Computed values

Formula; Space group; Method; Remark; Enthalpy of formation [eV atom⁻¹]
KGeO6I; P312; r²SCAN; -; -1.18
ordered SrAg4Zn0.5Hg0.5; P-6m2; optB88-vdW; -; -0.27
TaRe; Pm-3m; HSE06; doubtful: it includes the strain energy of another functional's geometry; -0.61
SrCuSn; P4/nmm; WC; doubtful: it includes the strain energy of another functional's geometry; -0.45